Q: What does HSE06 ΔSCF on r²SCAN+rVV10 geometries give for a C atom (bonded to 2 H and 2 C; one of 2 alike) of intact adsorbed tricarbonyl(1,3-cyclohexadiene)ruthenium on hydroxylated (-111) surface of monoclinic HfO₂ with 2.3 terminal and 2.3 bridging OH groups per nm² (0.76 nm⁻² coverage) (remark: not checked against measurements)?
A: The core-level C 1s binding-energy shift (relative to C bonded to 2 H and 2 C in gaseous Ru(chd)(CO)3) is -0.13 eV.

Q: What does rev-vdW-DF2 give for W substituting for one Rh atom 4.5 Å beneath the stepped Rh(211) surface?
A: The height of W above the clean surface's top atoms is -4.54 Å, the displacement of W from the lattice site is 0.01 Å, the distance from W to the nearest Rh is 2.67 Å, the Bader charge of W is 1.05 e and the largest displacement of a host atom is 0.05 Å.

Q: What does r²SCAN+rVV10 with HSE06 band edges give for Sr incorporated on the Sn sublattice (Sr_Sn) in alpha-tin monoxide (remark: this method missed its lab check)?
A: The only stable charge is 0.00 e.

Task: estimate the r²SCAN+rVV10 result for a proton bound to O at the 180° domain wall on (11-20) in R3c LiNbO3 (on the Y wall with the defect in charge state +1 at (0.625, 0.875, 0.25) of the paraelectric parent's rhombohedral cell, one defect every 82 Å² of wall) (remark: not checked against measurements; uncorrected for its images' field, which can attract the wall).
Answer: barrier for the wall to step through the defect (easier direction) 0.221 eV, barrier for the wall to step through the defect (harder direction) 0.256 eV, highest overall climb for the wall to pass the defect (easier direction) 0.448 eV and highest overall climb for the wall to pass the defect (harder direction) 0.485 eV

Task: estimate the rev-vdW-DF2 result for the band of the O-H stretch of hydrogen-bonded OH bonded to Si (the 3rd highest in wavenumber of 3 such; one mode per cell) at the reacting site after the step O-H* + Hf(NEtMe)4 → O-Hf(NEtMe)3* + HNEtMe on a-SiO₂ (4.1 OH/nm²) (1.5 nm² supercell) (remark: such values missed their lab check in r2SCAN+rVV10; one small patch, and a learned potential made the glass; the product may have lower forms).
Answer: harmonic wavenumber 2168 cm-1

Task: estimate the r2SCAN result for interstitial H in amorphous In-Ga-Zn oxide (In:Ga:Zn = 1:2:1) (charge -1, as a hydroxyl whose O is bonded to Ga at 1.85 Å, Zn at 1.95 Å, with the next O 1.52 Å from H) (remark: a learned potential made the glass; this method's wavenumbers just missed their lab check).
Answer: harmonic O-H stretch wavenumber 2835 cm-1, O-H bond length 1.008 Å and Bader charge of H 0.63 e

Task: estimate the PBEsol result for a rutile TiO₂ supercell (8 formula units) containing 1 oxygen vacancy and 2 Ga substituting for Ti ((110) epilayer, +2% biaxial strain, most stable atomic arrangement identified, sp. gr. P1) (remark: not checked against measurements; for one orientation of the dopants).
Answer: strain energy relative to the stress-free cell 27.5 meV per formula unit and mean in-plane stress (positive if tensile) 6.6 GPa

Task: estimate the HSE06 on r²SCAN geometries result for the coherent twin boundary on (111) in GaP (gallium phosphide) [F-43m] (rotation twin, n = 2×10²⁰ cm⁻³) (remark: not checked against measurements; the cell has little or no gap).
Answer: fault energy 17.7 mJ/m²

Q: What does PBE0-D3(BJ) on r²SCAN+rVV10 geometries give for the reaction Si-O + H2O → Si-OH + H-O of one molecule with one Si-O bond in non-crystalline Si₄O₅N₂ (lowest identified by screening such bonds) (remark: the same calculation in r2SCAN+rVV10 missed its lab check on reaction energies; a learned potential made the glass)?
A: The reaction energy (from the free gas and the empty glass, negative if favourable) is -1.16 eV.

Task: estimate the r²SCAN+rVV10 with PBEsol's Born charges and ε∞ result for Ba₂HfO₄ (Ruddlesden-Popper) (stress-free, space group I4/mmm, the ideal Ruddlesden-Popper cell's axes a ≤ b, single domain at 0 K and fixed strain) (remark: not checked against measurements).
Answer: permittivity between fields of ±1 MV/cm (along b) 31.5, polarization induced by 1 MV/cm (along b) 2.70 μC/cm² and energy density stored at 1 MV/cm (along b) 1.35 J/cm³

Task: estimate the HSE06 result for Ta in an interstitial position (Taᵢ) in diamond cubic silicon (charge +2, spin 3/2, about Td symmetry, nucleus: Si with 4 Si at 2.35 to 2.36 Å, 6.1 Å from the atom with the most spin, mean of 24 alike) (remark: sensitive to the k-mesh; the isotropic part lacks core polarization).
Answer: principal ²⁹Si hyperfine value (smallest in size) -1.39 MHz, principal ²⁹Si hyperfine value (middle in size) -1.49 MHz and principal ²⁹Si hyperfine value (largest in size) -2.30 MHz

Task: estimate the HSE06+rVV10 on r²SCAN+rVV10 geometries result for single Li atom on suspended single-layer 1H-WS₂ with one V_S in the top face (remark: the same calculation in r2SCAN+rVV10 missed its lab check).
Answer: binding energy (at its deepest site, against the free atom, positive if bound) 2.51 eV and energy relative to an adatom on the pristine sheet (at its deepest site) -1.09 eV

Q: What does r²SCAN ΔSCF give for an O atom (neighbours Zn at 1.93 Å (which has 4 O), Zn at 1.94 Å (5 O), Zn at 1.94 Å (4 O), Zn at 2.10 Å (5 O)) in amorphous In-Ga-Zn-O (In:Ga:Zn = 5:1:6) (pristine, quenched model 1) (remark: not checked against measurements; a learned potential made the glass)?
A: The core-level O 1s binding-energy shift (relative to its element's mean in the defect-free film) is -0.02 eV.

Q: What does LDA give for wurtzite GaN containing 8.33 at.% scandium relative to total cations (σ = 0, Ga₄₄Sc₄N₄₈ SQS (one configuration), homogeneous P reversal, wurtzite → h-BN-like → inverted wurtzite) (remark: the same calculation in r2SCAN+rVV10 missed its lab check; real films switch at far lower fields)?
A: The intrinsic coercive field from the path's steepest slope (forward) is 35.7 MV/cm and the intrinsic coercive field from the path's steepest slope (backward) is 35.7 MV/cm.

Q: What does r²SCAN+rVV10 give for the reaction Si-N + HF → Si-F + H-N of one molecule with one Si-N bond in non-crystalline Si₃N₄ (activated complex at one 1.66 Å bond selected for a low-lying TS, attacked Si centre with 4 N ligands, departing N linked to 3 Si at 113° and 121° to that bond) (remark: a learned potential made the glass; the attacked bond doesn't fully break)?
A: The imaginary wavenumber with the rest of the glass held still is 823 cm-1, the distance from the attacked Si to the leaving N is 1.71 Å, the distance from the attacked Si to the molecule's F is 1.94 Å, the distance from the molecule's F to the transferred H is 1.08 Å and the distance from the leaving N to the transferred H is 1.49 Å.

Task: estimate the r2SCAN result for a Zn atom (neighbours O at 1.89, 1.90 and 2.04 Å; nearest metal In at 2.83 Å; 1.87 Å from the defect) at an O vacancy (charge +1; the missing O was bonded to 1 In, 1 Ga and 1 Zn; nearest metals Zn at 1.9 Å, In at 2.1 Å, Ga at 2.1 Å, Ga at 3.1 Å and Zn at 3.7 Å) in amorphous InGaZnO4 of low density (4.75 g/cm³) (remark: not checked against measurements; a learned potential made the glass; the isotropic part lacks core polarization; this form is never the stable one in HSE06).
Answer: isotropic ⁶⁷Zn hyperfine coupling 66.3 MHz, principal ⁶⁷Zn hyperfine value (smallest in size) 60.3 MHz, principal ⁶⁷Zn hyperfine value (middle in size) 61.4 MHz and principal ⁶⁷Zn hyperfine value (largest in size) 77.2 MHz

Task: estimate the LAK on r²SCAN geometries result for an O atom (neighbours Zn at 1.83 Å (which has 3 O), Zn at 1.87 Å (4 O), Zn at 1.90 Å (3 O); 3.05 Å from the defect) at an O vacancy (charge +1; the missing O was bonded to 1 Ga and 3 Zn; nearest metals Zn at 1.6 Å, Zn at 1.9 Å, Zn at 2.2 Å, Ga at 3.2 Å and Zn at 3.2 Å) in non-crystalline Ga-Zn oxide of metal composition Ga:Zn = 1:2 (remark: a learned potential made the glass; this form is never the stable one in HSE06).
Answer: net s spin on the atom (in its PAW sphere) 0.008 electrons and net p spin on the atom (in its PAW sphere) 0.057 electrons

Q: What does r²SCAN+rVV10//rev-vdW-DF2 give for the CH₃C adlayer on the Si-terminated ZrSi₂(021) surface (c < a < b) (0.92 nm² surface supercell) (remark: not checked against measurements)?
A: The mean formation energy per adsorbate (1.1 per nm², against CH4(g) and H2(g)) is 1.62 eV, the mean formation energy per adsorbate (2.2 per nm², against CH4(g) and H2(g)) is 1.63 eV, the mean formation energy per adsorbate (3.3 per nm², against CH4(g) and H2(g)) is 1.64 eV, the mean formation energy per adsorbate (4.4 per nm², against CH4(g) and H2(g)) is 1.81 eV, the mean formation energy per adsorbate (5.5 per nm², against CH4(g) and H2(g)) is 1.94 eV and the mean formation energy per adsorbate (6.6 per nm², against CH4(g) and H2(g)) is 2.04 eV.

Q: What does DD-PBE0 give for oxygen vacancy in 1:1:2 amorphous In-Ga-Zn oxide (In:Ga:Zn cation ratio) (simulation cell of 162 atoms, sample ID 1) (remark: a learned potential made the glass; not checked against measurements; corrected for the glass's own relaxation)?
A: The transition level below conduction band (+2/0, between each charge's most stable site) is 0.50 eV.

Task: estimate the rev-vdW-DF2//r²SCAN+rVV10 result for the reaction Hf* + 4 F* + CO(g) → Hf vacancy + HfF4(CO)(g) at a top Hf atom (originally bonded to 6 F) on amorphous HfF4 (1.39 nm² cell) (remark: not checked against measurements; one site of one small amorphous model).
Answer: overall reaction energy per atom removed 1.94 eV

Task: estimate the scalar-relativistic r²SCAN result for a free pair of neutral chromium and silver atoms (lowest electronic state found, unrestricted calculation) (remark: spin-contaminated, so the true ground state's may differ).
Answer: net number of unpaired spins (0.25 Å apart) 1

Task: estimate the r²SCAN with HSE06 band edges result for C in an interstitial position (Cᵢ) in ordered Ge₀.₂₅Si₀.₇₅ [P-4m2] (ordered alloy) (remark: a lower state may be missing; a charge may not be stable; this method missed its lab check).
Answer: transition level above valence band (0/-1) 0.88 eV and transition level below conduction band (0/-1) 0.05 eV

Q: What does ωB97M-V//ωB97X-D3(BJ) give for loss of Br⁺ from gas-phase SeHBr⁺ leaving neutral SeH (remark: not checked against measurements)?
A: The dissociation energy at 0 K is 4.45 eV.

Task: estimate the ωB97X-D3(BJ) result for gaseous WF2 (name: tungsten difluoride) (remark: a ground state's spin is unsure).
Answer: Hirshfeld charge on the W atom 0.36 e, Hirshfeld charge on each F atom -0.18 e, Hirshfeld spin population on the W atom 2.02 and Hirshfeld spin population on each F atom -0.01